Computed values

| formula | symmetry | theory | electronic permittivity in r2SCAN |
|---|---|---|---|
| Hg3CrO6 | P-1 | r2SCAN, on the structure from r2SCAN+rVV10 | 5.40 |
| NaAs2F7 | Imm2 | r2SCAN, on the structure from r2SCAN+rVV10 | 2.43 |